We ran DFT (r2SCAN) on L10 PtZn and found that its Drude plasma frequency in the a direction is 6.8 eV and its Drude plasma energy ħω_p in the c direction is 9.0 eV.